DFT results

| formula | symmetry | method | remark | energy of mixing from MnPt3 and NiPt3 in the Pm-3m structure [meV/atom] |
|---|---|---|---|---|
| MnNi2Pt9 | P-3m1 | HSE06 | doubtful | 8.697 |